Calculated properties

Ti2SbP (P63/mmc, #194)
functional: r²SCAN
elastic constant (C11): 195 GPa
elastic constant (C12): 72.7 GPa
elastic constant (C13): 88.5 GPa
elastic constant (C33): 202 GPa
elastic constant (C44): 115 GPa

MgNbZnIn (Pmmm, #47)
functional: r²SCAN
elastic constant (C11): 180 GPa
elastic constant (C12): 78.4 GPa
elastic constant (C13): 62.9 GPa
elastic constant (C22): 193 GPa
elastic constant (C23): 46.0 GPa
elastic constant (C33): 173 GPa

CaYTeSe (R3m, #160)
functional: r2SCAN+rVV10
elastic constant (C11): 108 GPa
elastic constant (C12): 29.0 GPa
elastic constant (C13): 44.0 GPa
elastic constant (C33): 94.9 GPa
elastic constant (C44): 52.1 GPa
elastic constant (C14): 19.9 GPa

orthorhombic ZnSiN2
functional: r²SCAN
elastic constant (C11): 394 GPa
elastic constant (C12): 146 GPa
elastic constant (C13): 94.7 GPa
elastic constant (C22): 374 GPa
elastic constant (C23): 114 GPa
elastic constant (C33): 452 GPa

Ca3SbP (Pmmn, #59)
functional: r2SCAN+rVV10
elastic constant (C11): 92.7 GPa
elastic constant (C12): 21.1 GPa
elastic constant (C13): 42.4 GPa
elastic constant (C22): 80.2 GPa
elastic constant (C23): 20.9 GPa
elastic constant (C33): 72.9 GPa

SrBi2B4O10 (P-1, #2)
functional: r²SCAN
elastic constant (C45): -2.0 GPa
elastic constant (C46): -10.5 GPa
elastic constant (C56): 0.0 GPa

SnPTe3 (Pc, #7)
functional: r2SCAN+rVV10
elastic constant (C46): -1.4 GPa

L-SbOF
functional: r2SCAN+rVV10
elastic constant (C11): 57.8 GPa
elastic constant (C12): 19.2 GPa
elastic constant (C13): 18.8 GPa
elastic constant (C22): 152 GPa
elastic constant (C23): 9.5 GPa
elastic constant (C33): 38.4 GPa

YSc5Ga3 (P63/mcm, #193)
functional: r²SCAN
elastic constant (C11): 132 GPa
elastic constant (C12): 69.1 GPa
elastic constant (C13): 34.2 GPa
elastic constant (C33): 120 GPa
elastic constant (C44): 56.9 GPa

FeP5O15 (P21/m, #11)
functional: r2SCAN+U+rVV10
elastic constant (C11): 54.6 GPa
elastic constant (C12): 14.5 GPa
elastic constant (C13): 4.0 GPa
elastic constant (C22): 108 GPa
elastic constant (C23): 22.7 GPa
elastic constant (C33): 59.4 GPa

V12IrSi3 (Pmmm, #47)
functional: r²SCAN
elastic constant (C44): 98.2 GPa
elastic constant (C55): 105 GPa
elastic constant (C66): 96.7 GPa

Ba2GaSe4 (P21/c, #14)
functional: r2SCAN+rVV10
elastic constant (C46): -1.4 GPa